(110)-oriented TiMnCoGe surface (space group #216), film 8.1 angstroms in thickness by DFT (PBEsol) -> vacuum work function 4.5 eV
(110)-oriented BaInP surface (space group #129), film 9.6 angstroms in thickness by r2SCAN+SOC -> vacuum work function 3.5 eV
(101)-oriented Mg4ZrAg5 surface (space group #123), film 12.4 angstroms in thickness by hybrid DFT (HSE06) (remark: doubtful) -> vacuum work function 3.8 eV
(010)-oriented MnRh3Pt surface (space group #11), film 7.6 angstroms in thickness by BEEF-vdW (remark: not the ground state) -> vacuum work function 5.1 eV